Simulation summary

With HSE06 hybrid DFT, we obtain for InAsSe [Pnma] an electron complexity factor (HSE06) of 2.9, a HSE06 conduction-band effective mass in the light-mass direction of 0.12 m₀, a HSE06 conduction-band effective mass in the heavy-mass direction of 0.70 m₀, a minimum vertical separation between the two lowest conduction bands near the CBM (HSE06) of 0.00 eV, an assured N_v*K* for electrons (HSE06) of 2.9 and an assured conduction-band density of states effective mass at the HSE06 level of 0.40 m₀.
With r2SCAN meta-GGA, we obtain for chalcopyrite P₂SiZn [I4̄2d] an aa component of the lattice thermal conductivity tensor at 300 K (BTE with r2SCAN force constants) of 27.64 W m⁻¹ K⁻¹, a BTE-calculated b-direction phonon thermal conductivity κ_ph at 300 K in r2SCAN of 27.64 W m⁻¹ K⁻¹, a c-axis lattice thermal conductivity at 300 K from the Boltzmann transport equation with r2SCAN of 28.00 W m⁻¹ K⁻¹, a Λ at κ_cum/κ_L = 0.5 (r2SCAN phonon BTE, 300 K) of 517.6 nm, a κ_L (avg., isotopically pure, 300 K, r2SCAN-BTE) of 28.73 W m⁻¹ K⁻¹ and a relative weight of four-phonon processes in the scattering of heat-conducting phonons at 300 K (r2SCAN Boltzmann transport) of 5.7 %.
Calculations on hexagonal GeMg₃O₅ [P6₃mc] with Boltzmann equation in r2SCAN yield a mean relative phonon linewidth at 300 K (r2SCAN) of 13.9 %.
With r2SCAN meta-GGA, we obtain for rhombohedral Li₅PdZn [R3m] a total magnetic moment per atom of 0.00 Bohr magnetons per atom.
With r2SCAN meta-GGA, we obtain for orthorhombic BeCsDyTe₃ [Cmcm] a κ_L along the highest-κ direction at 300 K (r2SCAN, BTE) of 1.34 W m⁻¹ K⁻¹.
Calculations on hexagonal Ba₂Mg₆Pb₃ [P6̄2m] with Meep, on r2SCAN yield an extinction ratio of the wire grid at 365 nm of 27.0 dB and a wire-grid polarizer transmittance at 365 nm of 69 %.
With r2SCAN meta-GGA, we obtain for ZrSnO4 [P2/c] a volumetric mass density of 6.21 g/cm³, an E_hull (compound itself excluded from the hull) of 40 meV/atom and a cohesion energy of 6.15 eV per atom.
Calculations on monoclinic Cu₂GeS₃TeZn [Cm] with r2SCAN meta-GGA yield a static dielectric constant of 12.2.
Calculations on BaZr4Te8 [P-3m1] with r2SCAN+rVV10 yield a shear modulus G of 17 GPa and an E of 42 GPa.
With DD-r2SCANH with spin-orbit coupling, we obtain for rhombohedral O₁₃Te₆Zn [R3̄] a computed energy band gap of 4.85 eV.
Calculations on orthorhombic AlV₄W₃ [Pmmm] (wavelength: 633, thickness: 10) with DFT (PBEsol) yield a smallest principal plasma frequency ħω_p of 3.08 eV, a middle principal plasma frequency normalised by the highest of 0.77, a R(633 nm) of 62 %, a −Re(ε)/Im(ε) at a wavelength of 633 nm of 0.17, a L* colour parameter of 81 and a colour coordinate a* of 1.
Calculations on BeHgSi2As4 [I-4] with r2SCAN meta-GGA yield a bulk modulus B_0 of 76 GPa.